DFT results

Calculations on SnSiS2Se2 (C2) with r2SCAN yield a density of 3.712 g/cm³, a mean distance to the closest neighbouring atom of 2.229 Å, a unit cell dimension a of 8.299 Å, a cell length b of 9.494 Å, a lattice constant c of 5.797 Å and an interaxial angle β in the conventional cell of 133.7 °.
With r2SCAN, we obtain for V₃Mo₃Si₂ (R32) a density of 7.577 g/cm³, a mean distance to the closest neighbouring atom of 2.449 Å, a unit cell dimension a of 6.753 Å, a lattice constant c of 8.270 Å and an average nearest-neighbor distance at the 12-coordinate Si site of 2.670 Å.
Calculations on MgZnSi₂P₄ (I4̄) with r2SCAN yield a density of 2.822 g/cm³, a mean distance to the closest neighbouring atom of 2.299 Å, a unit cell dimension a of 5.520 Å, a lattice constant c of 10.42 Å, a mean nearest-neighbour (NN) distance of magnesium for a coordination number of 4 of 2.495 Å and a mean nearest-neighbour (NN) distance of zinc for a coordination number of 4 of 2.401 Å.
Calculations on InGa₃N₄ (P4̄m2) with r2SCAN yield a density of 6.393 g/cm³, a mean distance to the closest neighbouring atom of 1.981 Å, a unit cell dimension a of 3.258 Å, a lattice constant c of 9.301 Å and an average nearest-neighbor distance at the 4-coordinate N site of 2.004 Å.
Calculations on HgCdC₄N₄S₄ (I4̄) (+1.5% uniaxial strain along [100]) with r2SCAN yield a density of 3.151 g/cm³, a mean distance to the closest neighbouring atom of 1.476 Å, a min. N–1NN distance of 1.166 Å, a maximum distance from N to its first-shell neighbors of 1.167 Å and an average transverse strain of -0.604 %. Experiment gives unstrained HgCdC4N4S4 (I-4) a density of 3.3 g/cm³ (single crystal, measured density).
With r2SCAN, we obtain for SbB4P3As2 (R3m) (at 6 GPa) a density of 4.695 g/cm³, a mean distance to the closest neighbouring atom of 2.015 Å and an average nearest-neighbor distance at the 4-coordinate Sb site of 3.074 Å.
With HSE06, we obtain for AgGaTe2 (I-42d) a density of 5.817 g/cm³, a mean distance to the closest neighbouring atom of 2.681 Å, a unit cell dimension a of 6.381 Å, a lattice constant c of 12.14 Å and a mean nearest-neighbour (NN) distance of silver for a coordination number of 4 of 2.800 Å. As measured, it has a density of 6.05 g/cm³ (chalcopyrite, X-ray) and a = 6.301, c = 11.96 Å (chalcopyrite, 298 K).
Calculations on LaVO₄ (I4₁/a) (at 1.5 GPa) with r2SCAN yield a density of 5.276 g/cm³, a mean distance to the closest neighbouring atom of 1.848 Å and a shortest V nearest-neighbor distance of 1.716 Å.
Calculations on ZrAgZn₂ (F4̄3m) with r2SCAN yield a density of 8.138 g/cm³, a mean distance to the closest neighbouring atom of 2.796 Å, a unit cell dimension a of 6.457 Å and an average nearest-neighbor distance at the 8-coordinate Zr site of 2.796 Å.
With r2SCAN, we obtain for AuBPAs (Pmm2) a density of 7.948 g/cm³, a mean distance to the closest neighbouring atom of 2.089 Å, a unit cell dimension a of 3.206 Å, a cell length b of 3.371 Å, a lattice constant c of 6.063 Å and an average nearest-neighbor distance at the 4-coordinate Au site of 2.499 Å.
Calculations on CdHgC4N4Se3S (P1) with r2SCAN yield a density of 3.631 g/cm³, a mean distance to the closest neighbouring atom of 1.511 Å, a cell length b of 8.587 Å, a lattice constant c of 8.614 Å, a mean nearest-neighbor distance dNN(Se) of 1.796 Å and a mean nearest-neighbor distance dNN(S) of 1.634 Å.
Calculations on Mg₆AlIn (P4/mmm) with r2SCAN yield a density of 2.795 g/cm³, a mean distance to the closest neighbouring atom of 3.080 Å, a unit cell dimension a of 4.402 Å, a lattice constant c of 8.819 Å and an average nearest-neighbor distance at the 12-coordinate In site of 3.146 Å.
With r2SCAN, we obtain for Ba₂CuTeO₆ (I4/mmm) a density of 6.856 g/cm³.
Calculations on antifluorite Li2Te (Fm-3m) (-1.5% biaxial strain in the (001) plane) with r2SCAN yield a density of 3.473 g/cm³, a mean distance to the closest neighbouring atom of 2.801 Å, a min. Li–1NN distance of 2.801 Å, a maximum distance from Li to its first-shell neighbors of 2.801 Å and an out-of-plane strain normal to (001) of 0.973 %. When unstrained Li2Te (fluorite, Fm-3m) is measured, the density is 3.39 g/cm³ (X-ray).
With r2SCAN, we obtain for Cd₂HgS₂Se (Imm2) a density of 5.892 g/cm³, a mean distance to the closest neighbouring atom of 2.569 Å, a unit cell dimension a of 4.229 Å, a cell length b of 12.68 Å, a lattice constant c of 5.975 Å and an average nearest-neighbor distance at the 4-coordinate Hg site of 2.617 Å.
With r2SCAN, we obtain for Mg₂Sc₂Rh₃ (R3̄m) a density of 5.966 g/cm³, a mean distance to the closest neighbouring atom of 2.684 Å, a unit cell dimension a of 4.497 Å, a lattice constant c of 21.32 Å and an average distance from the Rh site to its first coordination shell of 2.858 Å.